DFT results

Compound & Space group & System & Method & Remark & Result \\
\hline
KBiHf2O6 & Pmm2 & - & r2SCAN & doubtful & average electron effective mass 1.22 mₑ \\
Ca₂AsF & R3̄m & pressurized to 10 GPa & HSE06 & - & calculated direct band gap 3.398 eV \\